With hybrid DFT (HSE06), we obtain for a missing In atom near the Al<sub>2</sub>O<sub>3</sub>/InP(001) interface, In-terminated on the InP side (interface 1, upper (001) surface of InP, cation-terminated, adjoining Al<sub>2</sub>O<sub>3</sub>: site 1.2 Å within InP, bonded to 2 O + 2 P) (remark: one site in one model; a metastable level; the defect moves or rebonds away from this site; includes a wider rearrangement of the stack; not converged with the cell's size; a charge may be bound only by the small cell; this method missed its lab check) a Fermi level position above the InP VBM where the stable charge state changes between +2 and +1 of 0.21 eV, a trap depth below the InP conduction band edge, +2/+1 transition of 1.11 eV, an E<sub>t</sub> − E<sub>v</sub> (+2/+1), a-Al<sub>2</sub>O<sub>3</sub> of 1.94 eV and a (+2/+1) charge transition level below the CBM of amorphous Al<sub>2</sub>O<sub>3</sub> of 3.50 eV.
With DFT (r2SCAN), we obtain for an interfacial In dangling bond backed by two P and one O, with F added, in HfO<sub>2</sub> on In-terminated InP(001) (1.0 Å inside InP from interface 2, where its bottom cation-terminated (001) surface meets HfO<sub>2</sub>) (remark: one site in one model; a lower structure may be missing; the passivant doesn't stay bonded at the defect; the defect moves or rebonds away from this site; its depth differs with its charge; the same calculation in HSE06 missed its lab check) a Fermi level position above the InP VBM where the stable charge state changes between +2 and 0 of 0.30 eV.